V2MoPd in No. 123, (1 1 0) surface plane, 4.3 Å thin film
functional: vdW-DF3-opt2
computed band gap: 0.00 eV

Ta2Mo3S5Se5 in No. 8, 2D sheet, 1L nanosheet
functional: HSE06+D3(BJ)
computed band gap: 0.00 eV

Y3Sc2 in No. 166, (11-20) surface plane, 3.4 Å thin film
functional: HSEsol
computed band gap: 0.00 eV

HfCu2 in No. 191, (10-11) surface plane, 11.2 Å thin film
functional: HSEsol
computed band gap: 0.00 eV

Ru3Rh3Co in No. 160, (11-20) surface plane, 5.3 Å thin film
functional: GGA-PBEsol
computed band gap: 0.00 eV

Ni3CuAl2 in No. 123, (1 0 1) surface plane, 8.2 Å thin film
functional: HSE
computed band gap: 0.00 eV

CdPtSi in No. 62
functional: LDA (VWN)
computed band gap: 0.00 eV

Ni2AlSi2Ge in No. 4
functional: MS1
computed band gap: 0.00 eV

NbFe4B2 in No. 65
functional: HSE
computed band gap: 0.00 eV

Au2Cu3Al2, thin (001)-oriented layer, ~13 Å thick, indexed on the ordered crystal's axes, outermost Al replaced by Ga
functional: HSE
computed band gap: 0.00 eV

TaMo3Se8 in No. 6
functional: LDA
computed band gap: 0.00 eV

Ca2Pb4Se3S3 in No. 47
functional: N12-SX
computed band gap: 1.74 eV